Formula  Symmetry  System  Functional  Remark  Result
Ga5N3P2  R3m  -  AM05  -  N(E) within ~0.2 eV of E_F 0.048 states/eV per atom
TaAu2  I4/mmm  -  DFT (r2SCAN)  -  N(E) within ~0.2 eV of E_F 0.605 states/eV per atom; average v_F 4.225 10⁵ m/s; free-carrier plasma energy averaged over all directions 4.348 eV; in-plane Drude plasma frequency 4.316 eV; free-carrier plasma energy in the c direction 4.412 eV; direction-averaged ρλ 13.30 10⁻¹⁶ Ω m²
Zr3V2CN4  P3m1  -  optB86b-vdW  -  N(E) within ~0.2 eV of E_F 0.672 states/eV per atom; spin polarization near the Fermi level -7.11 %; highest spin moment of any atom 0.229 μB
ZrTiMo2Si4  Pm  -  hybrid DFT (HSE06)  -  N(E) within ~0.2 eV of E_F 0.258 states/eV per atom
TiAuZn2  P4/mmm  -  DFT (r2SCAN)  -  N(E) within ~0.2 eV of E_F 0.875 states/eV per atom; average v_F 3.847 10⁵ m/s; free-carrier plasma energy averaged over all directions 5.390 eV; in-plane Drude plasma frequency 5.954 eV; free-carrier plasma energy in the c direction 4.032 eV; direction-averaged ρλ 8.202 10⁻¹⁶ Ω m²
MgTa2Ti  P4/mmm  -  LAK  -  N(E) within ~0.2 eV of E_F 0.949 states/eV per atom; average v_F 2.823 10⁵ m/s
PtSe  R3m  -  optB88-vdW  doubtful  N(E) within ~0.2 eV of E_F 0.512 states/eV per atom
TaNi  P4/nmm  biaxially strained by -0.75% in the (001) plane  DFT (LDA)  -  N(E) within ~0.2 eV of E_F 0.560 states/eV per atom; average v_F 4.458 10⁵ m/s; energy relative to the unstrained structure 1.374 meV atom⁻¹; average in-plane normal stress (+ tensile, − compressive) -2.265 GPa
Ta2Co  I4/mcm  biaxially strained by -1% in the (110) plane  DFT (PBEsol)  doubtful: the average over energy may be far from the value at the Fermi level itself, and can even change the other way  N(E) within ~0.2 eV of E_F 0.820 states/eV per atom
CuAl2-type Ta2Ni  -  (001)-plane biaxial strain: +3%, cell clamped out of plane  BEEF-vdW  -  N(E) within ~0.2 eV of E_F 1.031 states/eV per atom; energy relative to the unstrained structure 41.16 meV atom⁻¹; average in-plane normal stress (+ tensile, − compressive) 13.14 GPa
Zr2Si  I4/mcm  biaxially strained by +0.8% in the (001) plane  DFT (r2SCAN)  -  N(E) within ~0.2 eV of E_F 0.436 states/eV per atom; energy relative to the unstrained structure 2.075 meV atom⁻¹; average in-plane normal stress (+ tensile, − compressive) 2.149 GPa
PtCu2In  I-4m2  -  AM05  -  N(E) within ~0.2 eV of E_F 0.330 states/eV per atom; average v_F 8.605 10⁵ m/s
Sn7Si  R3m  +1.5% biaxial strain in the (11-20) plane, other dimensions held  r²SCAN+SOC  -  N(E) within ~0.2 eV of E_F 0.051 states/eV per atom
Heusler Co2MnSb  Fm-3m  -  DFT (PBEsol)  -  N(E) within ~0.2 eV of E_F 0.756 states/eV per atom; average v_F 2.669 10⁵ m/s; spin polarization near the Fermi level -42.46 %; highest spin moment of any atom 3.406 μB
TaW2N3  Cm  -  AM05  -  N(E) within ~0.2 eV of E_F 0.428 states/eV per atom
TaNb5In2  I4/mmm  -  r²SCAN+SOC  -  N(E) within ~0.2 eV of E_F 0.565 states/eV per atom